Calculations on an O atom (neighbours Zn at 2.03 Å (which has 4 O), Zn at 2.03 Å (4 O), In at 2.12 Å (5 O), In at 2.21 Å (5 O)) in a-InZnO (In:Zn = 1:1) (quenched sample no. 7, free of defects, convolved with a 1 eV broadening function, energies calibrated on the observed peak of ZnO) with r²SCAN with half a core hole (remark: such values missed their lab check; a learned potential made the glass) yield a rising-edge energy at 0.25 Mb in the O K-edge absorption spectrum of 531.21 eV, a center of gravity of the O K-edge absorption from 528 to 548 eV of 538.46 eV, a 1st peak energy in O K-XANES (of 3 peaks) of 534.8 eV, an O K-edge absorption peak energy (2nd of 3 peaks) of 538.6 eV and a position of the 3rd of 3 oxygen K-edge X-ray absorption peaks of 542.9 eV.
With PBEsol ΔSCF on r²SCAN+rVV10 geometries, we obtain for an N atom (in C4H12N2Zr; bonded to 2 C and Zr, and to Zr of the surface) of the adsorbed product of the step O-H* + O-Zr(NMe2)3* → (O)2Zr(NMe2)2* + HNMe2 (earlier: Zr(NMe2)4 binds at O-H and loses NMe2 as HNMe2) on hydroxylated monoclinic ZrO2(-111) surface (4.5 bridging OH/nm²) (adsorbed at a surface density of 0.75 × 10¹⁴ per cm²) (remark: its lab check passed, but had no case like this; the product may have lower forms) a N 1s core ionization energy (relative to the vacuum level of the surface with no adsorbate, calibrated using one experimental peak) of 402.71 eV.
With LDA, we obtain for potassium- and Nb-codoped perovskite BaTiO3 (1 K for Ba, 1 Nb for Ti, 8 f.u.) (monoclinic Cm, one special quasirandom structure, stress-free, pseudocubic axes a ≤ b ≤ c) (remark: not checked against measurements) an a of 3.952 angstrom, a unit cell parameter b of 3.953 angstrom, a c-axis lattice constant of 3.953 angstrom, a formula-unit volume of 61.76 Å^3, an average cation–anion–cation bond angle between linked octahedra of 174.2 degrees and a max. cell-angle deviation from 90° of 0.1 degrees.
Calculations on the band of the symmetric Si-C stretch of CH3 bonded to Si (mixed with the symmetric Si-O stretch of O bonded to two Si; one mode per cell) at the reacting site before the step O-SiMe3* + InMe3 → O-InMe2* + SiMe4 (earlier: SiMe3(NMe2) binds at O-H and loses NMe2 as HNMe2) on α-cristobalite SiO2(101) with a single-silanol density of 4.9 nm⁻² (1.6 nm² supercell) with rev-vdW-DF2 (remark: such values missed their lab check in r2SCAN+rVV10; less sure, as it couples to atoms that were held) yield an ω_harm of 579 1/cm.
Calculations on a surface O atom (bonded to H and Zn, and to Zn of the adsorbate; 0.7 Å above the adsorbate-free surface's top heavy atom) beside the adsorbed product of the step O-ZnEt* + OH → O-Zn(OH)* + Et (earlier: ZnEt2 binds at O-H and loses Et as C2H6) on hydroxylated wurtzite ZnO(0001), with 5.6 bridging OH per nm² (coverage 0.92 per nm²) with r²SCAN ΔSCF on r²SCAN+rVV10 geometries (remark: its lab check passed, but had no case like this; the slab has an unscreened polarization field; the slab's own field lowers the top's lines by roughly 0.2 eV against the substrate's; the product may have lower forms) yield an O 1s core ionization energy (relative to the vacuum level of the surface with no adsorbate, calibrated using one experimental peak) of 535.21 eV, an O 1s CLS relative to the substrate component of 1.93 eV and an O 1s BE shift from the substrate line (initial-state part only) of 0.76 eV.
Calculations on S on Si's site next to Te on Si's site in diamond cubic Si (Fd-3m) (in its lowest form at each charge) with r²SCAN yield a (+/0) level relative to the valence band maximum of 0.73 eV, a rate of change with pressure of ET − EV for the (+1/0) level of -12 meV/GPa and a shift per unit pressure of the (+1/0) trap depth measured from the conduction band edge, EC − ET of -6 meV/GPa.
Calculations on an O atom (bonded to 1 In and 2 Ga; 2.91 Å from the defect) at an O vacancy (charge +2; the missing O was bonded to 1 In and 2 Ga; nearest metals Ga at 2.1 Å, In at 2.3 Å, Ga at 3.1 Å, Ga at 3.5 Å and In at 3.6 Å) in a-InGaO (In:Ga = 1:5) with r²SCAN (remark: such values missed their lab check; a learned potential made the glass) yield a ¹⁷O NMR quadrupolar coupling parameter C_Q of 4.43 MHz and an EFG tensor asymmetry of 0.52.
With LAK on r²SCAN+rVV10 geometries, we obtain for 2H-MoS2 (space group P63/mmc) with Re replacing 4.17% of the Mo atoms (7.7×10²⁰ cm⁻³) (layered crystal in bulk form, neutral dopant superlattice, r2SCAN+rVV10 cell parameters of the undoped host, SOC excluded) (remark: the same calculation in HSE06 missed its lab check; the sampled k-points may miss some valleys) an electron optical mass of 0.723 m₀ and an unscreened plasma frequency of 1.21 eV.
With r²SCAN+rVV10, we obtain for one CO2 molecule in non-crystalline GeSe2 (guest at the saddle point, in the migration bottleneck of one glass model, centred 2.28 Å from the nearest atom before gas insertion, tightest contact O to Se 3.00 Å) (remark: a learned potential made the glass) a largest harmonic wavenumber of the guest species with the host immobilized of 2390 1/cm, a guest harm. vib. freq. (2nd highest, glass fixed) of 1350 1/cm, a 3rd highest harmonic vibrational wavenumber of the guest in the rigid glass of 590 1/cm, a 4th largest harmonic wavenumber of the guest species with the host immobilized of 570 1/cm, a 5th largest harmonic wavenumber of the guest species with the host immobilized of 210 1/cm and a 6th largest harmonic wavenumber of the guest species with the host immobilized of 140 1/cm.
With a mean-field microkinetic model on optB88-vdW//rev-vdW-DF2 (worse than guessing on published processes), we obtain for thermally activated ALD of ruthenium on Ru(10-11) using Ru(η5-C5H4Et)(η5-2,4-Me2C5H5)/H2O cycles (doses: 10 Pa for 2 s then 100 Pa for 10 s, with 5 s purges, dmpd: 2,4-dimethylpentadienyl) (remark: this model missed its lab check; the model has no sink for the precursor's carbon, so any that stays limits growth; no growth of Ru; that may be false, as this functional puts deposition too far uphill) a net number of Ru atoms deposited per unit area per cycle at 200 °C of 0.050 atoms/nm².
With G0W0@ωB97X-D3(BJ)//ωB97X-D3(BJ), we obtain for gaseous Sc(OEt)3 (name: triethoxoscandium) (remark: not checked against measurements) an EB of occupied level 7 (numbered from the HOMO, degenerate levels grouped) of 15.2 eV, an EB of occupied level 8 (numbered from the HOMO, degenerate levels grouped) of 15.5 eV, an EB of occupied level 9 (numbered from the HOMO, degenerate levels grouped) of 15.8 eV, an EB of occupied level 10 (numbered from the HOMO, degenerate levels grouped) of 19.8 eV, an EB of occupied level 11 (numbered from the HOMO, degenerate levels grouped) of 20.0 eV and an EB of occupied level 12 (numbered from the HOMO, degenerate levels grouped) of 23.5 eV.
Calculations on the aqueous equilibrium [Mn(C3H3O4)(H2O)4]⁺ ⇌ [Mn(C3H2O4)(H2O)4] + H⁺ (ligand, in any protonation state: malonate) with r²SCAN-D4/SMD//B3LYP-D4 with no outer waters and a literature proton hydration energy (remark: the same calculation in ωB97M-V/SMD missed its lab check; the method's mean absolute error on like measurements is 4.0 log units) yield a pK_a at 25 °C of 1.9.
Calculations on an O atom (neighbours Ga at 1.85 Å (which has 4 O), In at 2.19 Å (6 O), In at 2.22 Å (4 O); 3.24 Å from the defect) at an O vacancy (charge 0; the missing O was bonded to 3 In and 1 Zn; nearest metals In at 1.9 Å, Zn at 1.9 Å, In at 2.1 Å, In at 3.2 Å and Zn at 3.5 Å) in amorphous 3:2:1 indium-gallium-zinc oxide (broadening width 1 eV, energies corrected to reproduce the experimental peak in ZnO) with LAK with a full core hole on r²SCAN geometries (remark: such values missed their lab check; a learned potential made the glass; it may ionize in a larger cell) yield a rising-edge energy at 0.25 Mb in the O K-edge absorption spectrum of 531.59 eV, a center of gravity of the O K-edge absorption from 528 to 548 eV of 538.08 eV, a 1st peak energy in O K-XANES (of 3 peaks) of 533.7 eV, an O K-edge absorption peak energy (2nd of 3 peaks) of 535.4 eV and a position of the 3rd of 3 oxygen K-edge X-ray absorption peaks of 544.5 eV.
Calculations on gaseous AlCl2(StBu) (name: (tert-butanethiolato)dichloroaluminium) with binary-encounter-Bethe (BEB) theory on G0W0 levels//ωB97X-D3(BJ) (remark: not checked against measurements) yield a total electron-impact ionization cross section Q_ion(70 eV) of 24.7 Å², a total electron-impact ionization cross section Q_ion(100 eV) of 23.6 Å², a total electron-impact ionization cross section Q_ion(200 eV) of 18.1 Å², a total electron-impact ionization cross section Q_ion(500 eV) of 10.3 Å² and a total electron-impact ionization cross section Q_ion(1000 eV) of 6.18 Å².
Calculations on P42/nmc tetragonal Hf0.5Zr0.5O2:(La,F), La on 12.5% of cation sites, F on 6.25% of anion sites (cell and ions relaxed to zero stress, single Hf14Zr14La4O60F4 SQS cell) with LDA (remark: not checked against measurements; the tetragonal cell is distorted, and is tetragonal only on average) yield a tr(ε∞)/3 of 5.13.
With transition-state theory on r²SCAN+rVV10, we obtain for an Os monomer on bare AlN(10-10) (remark: this method missed its lab check on barriers; assumes that the spin changes freely along the path; functionals disagree on its spin; the prefactor is assumed, and may be tenfold off) a rate constant k_hop(25 °C) per path, easiest direction of 3e+08 s⁻¹, a rate constant k_hop(100 °C) per path, easiest direction of 2.2e+09 s⁻¹, a rate constant k_hop(250 °C) per path, easiest direction of 2.2e+10 s⁻¹ and a rate constant k_hop(400 °C) per path, easiest direction of 8.1e+10 s⁻¹.
Calculations on the protolytic elimination of HBr from W(OH)Br4 + H2O to form W(OH)2Br3 in the gas phase with transition-state theory with Eckart tunneling on ωB97M-V//ωB97X-D3(BJ) (remark: this method missed its lab check on rates; strong spin-orbit coupling is left out) yield a log₁₀[k∞(100 °C)/(cm³ molec⁻¹ s⁻¹)] of -14.5, a log₁₀[k∞(200 °C)/(cm³ molec⁻¹ s⁻¹)] of -14.3, a log₁₀[k∞(300 °C)/(cm³ molec⁻¹ s⁻¹)] of -14.2 and a log₁₀[k∞(400 °C)/(cm³ molec⁻¹ s⁻¹)] of -14.1.
With TASK on r²SCAN geometries, we obtain for GaN (P63mc) with As on 1.39% of the N sites (6.1×10²⁰ cm⁻³) (periodic array of neutral dopants, at the undoped r2SCAN lattice, no spin-orbit coupling) (remark: not checked against measurements) a change in energy with doping of the lowest level arising from valence band edge splitting of -0.120 eV, a spectral weight carried by the lowest component of the split valence band maximum of 53 %, an energy of the second-lowest VBM-derived level in the doped crystal relative to the undoped VBM of 0.290 eV and a SW of the 2nd-lowest VBM sublevel of 41 %.
With ωB97M(2)//PBE0-D3(BJ), we obtain for the gas-phase reaction CH3C(CH3)NCHCH2 → CH3C(CH3)NH + C2H2 (remark: not checked against measurements) a ΔrH(298 K) of 140.2 kJ/mol.
Calculations on a C–C defect pair (C_N–C_N) in cubic boron nitride (charge +1, spin 1/2, about C2v symmetry, nucleus: B with 2 N at 1.51 Å and 2 C at 1.59 Å, 1.59 Å from the atom with the most spin) with r²SCAN on HSE06 geometries yield a nuclear quadrupole coupling constant of ¹¹B of 0.77 MHz and a net unpaired spin inside the atomic Voronoi polyhedron of -0.007 electrons.
Calculations on interstitial H near the interface of nitrided SiO2 on Si0.75Ge0.25(110) strained to Si (9.5 Å into the Si0.75Ge0.25 from interface 1, bonded to 2 Si at charge +1, bonded to 1 Si at charge -1, Fermi level at the VBM of Si0.75Ge0.25, against H2 molecules) with HSE06 (remark: one site in one model; not checked against measurements) yield a defect formation energy E_f for q = +1 of 1.05 eV, a defect formation energy E_f for q = 0 of 1.77 eV and a defect formation energy E_f for q = -1 of 2.05 eV.
With rev-vdW-DF2, we obtain for a single Cr adatom on monolayer 1T-HfS2 (remark: the same calculation in r2SCAN+rVV10 missed its lab check on metal adatoms; a closer site of lower spin may have been missed) a ΔE_ads from the free atom (negative = exothermic) of -2.686 eV.
With HSE06-D3(BJ)//r²SCAN+rVV10, we obtain for the reaction SiH2CH3* + H* → SiH2* + CH4(g) (elimination from an adsorbed fragment; the group's CH3 leaves with the other site's H) at the two atoms of one dimer (Ge-SiH2CH3 and Ge-H) on otherwise H-covered Ge(001)-2×1 (2.56 nm² cell) (remark: not checked against measurements) a ΔE_rxn (separated products, best site found) of 1.02 eV.
Calculations on a Ga atom (bonded to 4 O; 3.16 Å from the defect) at interstitial H (charge -1; as a hydroxyl; nearest metals Ga at 2.5 Å, Ga at 2.6 Å, In at 2.8 Å, In at 3.0 Å and In at 3.1 Å) in a-InGaO (In:Ga = 1:2) with LAK on r²SCAN geometries (remark: such values missed their lab check; a learned potential made the glass; metals trap two of the electrons, and in HSE06 such forms are almost never as stable as charge +1; includes a lasting rearrangement of the glass) yield a gallium-71 quadrupolar coupling C_Q of 17.1 MHz.